formula	symmetry	method	remark	energy relative to the composition-weighted average of BaHBr2 and SrHBr2 in their Pm forms [meV per atom]
BaSrH2Br4	Pm, No. 6	DFT (LDA)	doubtful: it includes the strain energy of another functional's geometry	-1.093